DFT results

r²SCAN gives Si: silicon with 2 B added and 3 Si removed, in charge state −1, structure 745c97 an E − E_start of -0.33 eV.